First-principles data

Formula & Space group & Case & Functional & Remark & Result & experiment \\
\hline
alpha-quartz GeO2 & P3221, No. 154 & external pressure of 4.5 GPa & rigid-ion Morse (force field) & - & lowest zone-center optical phonon frequency (negative if imaginary) 153.6 cm-1 & - \\
MgAg2 & Cmcm, No. 63 & external pressure of 12 GPa & MACE-MPA-0 (machine-learned potential) & - & lowest zone-center optical phonon frequency (negative if imaginary) 62.94 cm-1 & - \\
Nb2CSn MAX phase & P63/mmc & - & GGA-PBEsol & - & lowest zone-center optical phonon frequency (negative if imaginary) 76.28 cm-1 & - \\
SrCaAsBr & Pmm2 & on the lattice of SrCaAsI & PET-OMat-S (machine-learned potential) & - & lowest zone-center optical phonon frequency (negative if imaginary) 47.43 cm-1 & - \\
SrBr2 & P42/mnm, No. 136 & in the CaBr2 lattice & r²SCAN & - & lowest zone-center optical phonon frequency (negative if imaginary) -46.53 cm-1 & - \\
hcp La & P63/mmc, No. 194 & -1.6% biaxial strain parallel to (0001) & revPBE+D3(BJ) & - & lowest zone-center optical phonon frequency (negative if imaginary) 13.91 cm-1 & - \\
AlF3 & Pm-3m & +3% uniaxial strain along [001] & GGA-PBEsol & - & lowest zone-center optical phonon frequency (negative if imaginary) 213.1 cm-1; mean high-frequency relative permittivity 1.915; mean long-wavelength refractive index 1.384; extraordinary minus ordinary refractive index 0.007 & unstrained AlF3 (R-3c): refractive index = 1.385 \\
ordered Ga0.5Al0.5Sb & Cm, No. 8 & - & PET-MAD-S 1.6 (machine-learned potential) & - & lowest zone-center optical phonon frequency (negative if imaginary) 48.72 cm-1 & - \\
KLaCo2O6 & P4/mmm, No. 123 & - & MACE-MPA-0 (machine-learned potential) & - & lowest zone-center optical phonon frequency (negative if imaginary) -205.3 cm-1 & - \\
orthorhombic NaTaO3 & Pnma, No. 62 & +1% strain applied along the [001] axis & GGA-PBE & - & lowest zone-center optical phonon frequency (negative if imaginary) 18.74 cm-1; mean high-frequency relative permittivity 5.287; mean long-wavelength refractive index 2.299 & - \\
NaAuSe & P4/nmm, No. 129 & - & PET-MAD-S 1.6 (machine-learned potential) & - & lowest zone-center optical phonon frequency (negative if imaginary) -70.10 cm-1 & - \\
Mn4CoNi5 & P4/mmm, No. 123 & - & PET-OMat-S (machine-learned potential) & doubtful: it relaxed to a cell whose proportions differ from the given one's by over 8% & lowest zone-center optical phonon frequency (negative if imaginary) 68.48 cm-1 & - \\
BaPbTi2O6 & I4mm & - & GGA-PBE & - & lowest zone-center optical phonon frequency (negative if imaginary) 84.59 cm-1; mean high-frequency relative permittivity 5.727; mean long-wavelength refractive index 2.393; extraordinary minus ordinary refractive index -0.134 & - \\
hexagonal La2O3 & P-3m1 & -0.75% uniaxial strain along [1-100] & MACE-MPA-0 (machine-learned potential) & - & lowest zone-center optical phonon frequency (negative if imaginary) 90.48 cm-1 & - \\
InAl2NSb2 & I-4m2 & - & PET-OMat-S (machine-learned potential) & - & lowest zone-center optical phonon frequency (negative if imaginary) 30.16 cm-1 & - \\
Li2BiVO6 & R3, No. 146 & - & PET-MAD-S 1.6+D3(BJ) (machine-learned potential) & - & lowest zone-center optical phonon frequency (negative if imaginary) 168.1 cm-1 & - \\
CaB6 & Pm-3m, No. 221 & - & r²SCAN & doubtful: differences from other cells or methods may come from unequal k-meshes, smearings or other settings & lowest zone-center optical phonon frequency (negative if imaginary) 134.2 cm-1 & - \\
Hf2GeSiO8 & I-4 & - & WC & - & lowest zone-center optical phonon frequency (negative if imaginary) 137.1 cm-1 & - \\
Mn6SiGeC2 & P4/mmm, No. 123 & - & MACE-MPA-0 (machine-learned potential) & - & lowest zone-center optical phonon frequency (negative if imaginary) 59.09 cm-1 & - \\
B2 AlNi & - & +1.5% biaxial strain parallel to (111) & PET-MAD-S 1.6 (machine-learned potential) & - & lowest zone-center optical phonon frequency (negative if imaginary) 280.6 cm-1 & - \\
ordered BaS0.5Te0.5 & R-3m, No. 166 & -0.75% biaxial strain parallel to (0001) & GGA-PBEsol & - & lowest zone-center optical phonon frequency (negative if imaginary) 72.72 cm-1 & - \\
ThHf2O6 & C2/m, No. 12 & - & GGA-PBEsol & - & lowest zone-center optical phonon frequency (negative if imaginary) 98.06 cm-1; mean high-frequency relative permittivity 4.348; mean long-wavelength refractive index 2.085 & - \\
rutile SnO2 & P42/mnm & -1.5% uniaxial strain along [001] & CHGNet 0.3.0+D3(BJ) (machine-learned potential) & - & lowest zone-center optical phonon frequency (negative if imaginary) 77.90 cm-1 & - \\
Li2NbBiO6 & R-3, No. 148 & - & GGA-PBE & - & lowest zone-center optical phonon frequency (negative if imaginary) 116.2 cm-1; mean high-frequency relative permittivity 6.966; mean long-wavelength refractive index 2.639 & - \\